[RPBE//r2SCAN+rVV10] (100) silicon with a 2×1 dimer reconstruction and every dimer atom singly H-terminated, etch step H(g) → H (on the site's neighbour Si), with the surface's Si-Si parted (the first reaction of H• near the Sn-Si back bond of (*Si)2(*SiH)SnH; Sn in place of the reacting Si atom), 1.18 nm² cell (remark: not checked against measurements): reaction energy ΔEr (product relative to isolated reactants) = -0.88 eV
[CCSD(T)//ωB97X-D3(BJ)] gaseous AsMe2(OiPr), name: isopropoxydimethylarsine (remark: not checked against measurements; the ion is at best metastable): EA_ad = -0.64 eV, vertical photodetachment energy of the anion = 0.89 eV
[HSE06 ΔSCF on r2SCAN geometries] 4H-SiC [P63mc], Ga on Si's site next to N on C's site, 4H polytype, charge 0, on the Si site with 4 C at 1.89 to 1.90 Å and the C site with 4 Si at 1.88 to 1.90 Å, atom: Ga with 3 C at 1.97 Å and 1 N at 2.09 Å, part of the defect (remark: such values missed their lab check, which had only other elements): Ga 2p XPS chemical shift vs. Ga on the Si site (q = -1) = 0.97 eV
[optB88-vdW//rev-vdW-DF2] RuCl2(CO)3* + B* → RuCl(CO)3* + BCl* on Ru(0001) predosed to 23.9 B per nm², 1.59 nm² cell (remark: the same calculation in rev-vdW-DF2 missed its lab check on clean surfaces' barriers; an adsorbed state may be short-lived; the barrier may be too high, as the path starts above the reactants' lowest state; the surface itself rearranges; the layer rearranges into a higher form than its reference, and a lower one may exist; the search may have missed a lower arrangement of the layer): activation energy relative to the separately adsorbed reactants = 2.07 eV
[rev-vdW-DF2] H loss from SiH3CH3* to give SiH2CH3* and H* on the Si-terminated (112) facet of tetragonal-phase WSi2 already carrying 18.5 W adatoms per nm², 1.24 nm² cell (remark: not checked against measurements; an adsorbed state may be short-lived; it may split as it lands; the layer is metastable): ΔE_rxn (species adsorbed separately) = -1.19 eV
[harmonic transition-state theory on optB88-vdW//rev-vdW-DF2] dissociation of adsorbed SiFCH3 into adsorbed CH3 and SiF on Si/Ti-terminated C54-TiSi2(131) (axis setting a < b < c) (remark: the same calculation in rev-vdW-DF2 missed its lab check on barriers; a reactant or product has no intact minimum): log10 of the backward rate constant in site⁻¹ s⁻¹ at 300 °C and unit coverages = 8.9
[RPBE] N impurity diffusion in bulk bcc-Ta (remark: the same calculation in r2SCAN missed its lab check): overall diffusion activation energy (migration plus any defect formation) = 1.39 eV
[DFT (r2SCAN)] Dy2O3 [Ia-3], K on Dy's site, on the 8a site with 6 O neighbours at a mean 2.28 Å: nearest-neighbour K–O distance, charge state -1 = 2.55 Å, displacement of K from the lattice site in charge state -1 = 0.01 Å
[harmonic transition-state theory on r2SCAN+rVV10//rev-vdW-DF2] the reaction HCOOH* → HCOO* + H* on Mo(110) precovered with 10.7 CO per nm², 1.12 nm² cell (remark: the same calculation in rev-vdW-DF2 missed its lab check on clean surfaces' barriers): 200 °C forward rate constant, log10(k/s⁻¹) = 6.0, 300 °C forward rate constant, log10(k/s⁻¹) = 7.3, 400 °C forward rate constant, log10(k/s⁻¹) = 8.3, log10 of the backward rate constant in site⁻¹ s⁻¹ at 300 °C and unit coverages = -1.9
[transition-state theory on ωB97M-V//r2SCAN+rVV10] HfF4 surface with (100) orientation, ligand transfer F* + BCl3 → Cl* + BFCl2, which hands Cl to a top Hf atom (originally bonded to 6 F; already with 2 Cl in place of as many F), 1.52 nm² cell (remark: r2SCAN+rVV10 missed its lab check on barriers; other bonds change too): log10 of the rate per vacant site in s⁻¹ for barrier crossing from the gas phase, 1 Torr and 150 °C = -1.8, log10 of the rate per vacant site in s⁻¹ for barrier crossing from the gas phase, 1 Torr and 250 °C = -1.2, log10 of the rate per vacant site in s⁻¹ for barrier crossing from the gas phase, 1 Torr and 350 °C = -0.9, common logarithm of the elementary-step rate constant in s⁻¹ at 150 °C, referenced to the adsorbed state = 5.6, common logarithm of the elementary-step rate constant in s⁻¹ at 250 °C, referenced to the adsorbed state = 6.7, common logarithm of the elementary-step rate constant in s⁻¹ at 350 °C, referenced to the adsorbed state = 7.4
[LDA on r2SCAN+rVV10 geometries] short-circuited W(110)/ZrO2(001)/W(110) capacitor with a polar Pca2_1 film, 10 cation planes thick, bcc W strained to fit the film, abrupt single-domain model, polarization counted from cubic fluorite (remark: the same calculation in HSE06 missed its lab check): electron Schottky barrier height with polarization pointing away from the interface = 1.31 eV, electron Schottky barrier height with polarization pointing toward the interface = 1.57 eV, Schottky barrier for holes ΦBp (P away from the contact) = 2.49 eV, Schottky barrier for holes ΦBp (P toward the contact) = 2.23 eV
[HSE06-D3(BJ)//r2SCAN+rVV10] (101)-oriented alpha-cristobalite SiO2 with a silanol number of 4.9 OH/nm2 (all single silanols), reaction O-GeH3* + H2O → O-GeH2(OH)* + H2 (co-reactant's ligand exchange; following O-H* + Ge2H6 → O-GeH3* + GeH4; the grafted Ge is bonded to one O of the surface; GeH3 = germyl), 1.63 nm² cell: lowest unoccupied eigenvalue of the final-state slab (E_vac = 0, any gas-phase product removed) = -1.26 eV
[binary-encounter-Bethe (BEB) theory on G0W0 levels//ωB97X-D3(BJ)] gaseous GaH(OH2), name: aquahydridogallium (remark: not checked against measurements): total ionisation cross section σ_ion for 8 eV electrons = 0.132 Å², total ionisation cross section σ_ion for 10 eV electrons = 0.824 Å², total ionisation cross section σ_ion for 12 eV electrons = 1.42 Å², total ionisation cross section σ_ion for 15 eV electrons = 2.37 Å², total ionisation cross section σ_ion for 20 eV electrons = 3.74 Å², total ionisation cross section σ_ion for 30 eV electrons = 5.51 Å²
[rev-vdW-DF2] single Co adatom supported on a MoSe2 monolayer sheet (remark: the same calculation in r2SCAN+rVV10 missed its lab check on barriers; assumes that the spin changes freely along the path): hopping barrier along the easiest diffusion direction = 1.129 eV
[DFT (r2SCAN)] a-In–Ga–Zn–O with cation ratio In:Ga:Zn = 5:1:3, In atom (bonded to 6 O at 2.13 to 2.37 Å), defect-free, quenched sample 6 (remark: such values missed their lab check, which had only other elements; a learned potential made the glass; the sign means little, as η is near 1): C_Q(¹¹⁵In) = 97 MHz, η (EFG) = 0.91
[HSE06-D3(BJ)//r2SCAN+rVV10] unpassivated Ge(100) p(2×2) surface with buckled dimers, reaction H2O → OH* + H* (dissociative adsorption), 1.28 nm² cell (remark: not checked against measurements): adsorption energy prior to reaction, negative for binding = -0.57 eV, ΔE_rxn from the separated reactants to the product = -0.90 eV, energy of reaction from isolated reactants to product, at the best site identified = -1.12 eV